DFT results

PBEsol run on cubic Br6Cs2HgSn in Fm-3m, neutral vacant Cs site, 40-site supercell, all Δμ = 0 relative to the elemental phases (remark: doubtful) finished: ΔEf = 3.35 eV
HSE06 run on orthorhombic Ag4Zn3 in Cmmm, neutral vacant Ag site (15-fold site), in the zinc-rich limit, using a cell of 28 atoms (remark: doubtful: it includes the strain energy of another functional's geometry) finished: ΔEf = 0.82 eV
r2SCAN run on NbCoGe in F-43m, neutral Nb vacancy, 48-atom cell, from the pure elements finished: ΔEf = 4.63 eV
PBEsol run on trigonal Ba3Nb2O9Ti in P-3m1, neutral vacant Nb site, 30-site supercell, all Δμ = 0 relative to the elemental phases finished: ΔEf = 6.14 eV
WC run on cubic F6NaRb2Tl in Fm-3m, neutral vacant Tl site, 40-site supercell, all Δμ = 0 relative to the elemental phases (remark: doubtful: it includes the strain energy of another functional's geometry) finished: ΔEf = 10.45 eV
LDA run on trigonal Br6GeSbTl in P312, neutral interstitial Br, 27-site supercell, all Δμ = 0 relative to the elemental phases finished: ΔEf = -0.13 eV
PBEsol run on tetragonal Pd4Si3Y2Zn in P-4m2, neutral vacant Pd site (site 1 of 3), 30-site supercell, all Δμ = 0 relative to the elemental phases finished: ΔEf = 2.25 eV
r2SCAN+D3(BJ) run on orthorhombic As3Ga2In in Pmm2, neutral Ga antisite on the In site, 24-site supercell, all Δμ = 0 relative to the elemental phases finished: ΔEf = -0.18 eV
PET-MAD-S 1.6 (machine-learned potential) run on BaAgBi in P-6m2, neutral Bi vacancy, 24-atom cell, from the pure elements finished: ΔEf = 2.88 eV
MACE-MPA-0 (machine-learned potential) run on cubic FeMn7 in Fm-3m, neutral Fe antisite on the Mn site (next to 12 Mn), in the iron-rich limit, using a cell of 32 atoms finished: ΔEf = -0.08 eV
BLYP run on monoclinic BaSe4SrTi in P2_1/m, neutral vacant Ba site, 28-site supercell, all Δμ = 0 relative to the elemental phases (remark: doubtful: it includes the strain energy of another functional's geometry) finished: ΔEf = 6.12 eV
PBEsol run on Hg4SeTe3 in Pmn21, neutral Te vacancy (site 2 of 2), 32-atom cell, from the pure elements finished: ΔEf = 1.37 eV
LDA run on Ti4CoBi2 in C2/c, neutral Co vacancy, 28-atom cell, from the pure elements (remark: doubtful: it includes the strain energy of another functional's geometry) finished: ΔEf = 3.30 eV
PET-OMat-S (machine-learned potential) run on monoclinic Cl4CsK2Rb in P2/m, neutral interstitial Cl, 32-site supercell, all Δμ = 0 relative to the elemental phases finished: ΔEf = 0.09 eV
HSE06 run on monazite-type AsLaO4 in P2_1/c, neutral vacant As site, 24-site supercell, all Δμ = 0 relative to the elemental phases finished: ΔEf = 7.84 eV
LDA run on hexagonal CuF3 in P6_322, neutral interstitial O atom, in the copper-rich limit, using a cell of 24 atoms (remark: doubtful: it includes the strain energy of another functional's geometry) finished: ΔEf = 1.57 eV
r2SCAN+SOC run on trigonal C6NbSi3Ta2 in P3m1, neutral Si antisite on the C site (site 1 of 6), 36-site supercell, all Δμ = 0 relative to the elemental phases (remark: doubtful: it includes the strain energy of another functional's geometry) finished: ΔEf = 2.54 eV
PET-OMAD-S (machine-learned potential) run on Ag5Cu3 in Cm, neutral Cu vacancy (next to 8 Ag and 4 Cu), 32-atom cell, Cu-rich finished: ΔEf = 0.91 eV
PBEsol run on tetragonal Au2Ba4O8Sr in I4/mmm, neutral interstitial Sr, 30-site supercell, all Δμ = 0 relative to the elemental phases (remark: doubtful) finished: ΔEf = 0.18 eV
r2SCAN run on Mg3Cd2HgTe6 in Cm, neutral Te vacancy (site 5 of 6), 36-atom cell, from the pure elements finished: ΔEf = 2.41 eV
r2SCAN run on hexagonal BeNaP in P6_3/mmc, neutral vacant P site, 54-site supercell, all Δμ = 0 relative to the elemental phases finished: ΔEf = 5.09 eV
r2SCAN run on trigonal CdPb2S3 in P-3m1, neutral Cd antisite on the Pb site, 24-site supercell, all Δμ = 0 relative to the elemental phases finished: ΔEf = 0.08 eV
WC run on tetragonal Cd2MgSe4Zn in P-42m, neutral interstitial Cd, 32-site supercell, all Δμ = 0 relative to the elemental phases (remark: doubtful: it includes the strain energy of another functional's geometry) finished: ΔEf = 2.23 eV
AM05 run on TaMoRh3Co3 in P-6m2, neutral Mo-on-Co antisite, 24-atom cell, from the pure elements (remark: doubtful: it includes the strain energy of another functional's geometry) finished: ΔEf = 0.48 eV
HSE06 run on tetragonal Cu8P in I4/mmm, neutral P antisite on the Cu site (next to 10 Cu and 2 P), in the phosphorus-rich limit, using a cell of 27 atoms (remark: doubtful: it includes the strain energy of another functional's geometry) finished: ΔEf = 0.29 eV
PET-OMat-S (machine-learned potential) run on tetragonal HfNiPtZn in I-4m2, neutral Hf antisite on the Pt site, 32-site supercell, all Δμ = 0 relative to the elemental phases finished: ΔEf = 2.68 eV
PBEsol run on Zn6SSe5 in Pmm2, neutral Se vacancy (site 3 of 3), 24-atom cell, from the pure elements finished: ΔEf = 3.57 eV
HSE06 run on rhombohedral O12Y6Zr in R-3, neutral interstitial O, 38-site supercell, all Δμ = 0 relative to the elemental phases (remark: doubtful: it includes the strain energy of another functional's geometry) finished: ΔEf = 0.23 eV
HSE06 run on monoclinic Al4CaMg8 in C2/m, neutral interstitial Ca, 26-site supercell, all Δμ = 0 relative to the elemental phases (remark: doubtful: it includes the strain energy of another functional's geometry) finished: ΔEf = 2.22 eV
r2SCAN run on cubic CaCu7O12 in Im-3, neutral vacant O site, 40-site supercell, all Δμ = 0 relative to the elemental phases finished: ΔEf = 0.88 eV
HSE06 run on orthorhombic Mo2Ru5W in Fmm2, neutral W antisite on the Ru site (site 1 of 3), 32-site supercell, all Δμ = 0 relative to the elemental phases (remark: doubtful: it includes the strain energy of another functional's geometry) finished: ΔEf = 1.24 eV
LDA run on MgAl10O16 in R3m, neutral O vacancy (site 4 of 8), 27-atom cell, from the pure elements (remark: doubtful: it includes the strain energy of another functional's geometry) finished: ΔEf = 7.06 eV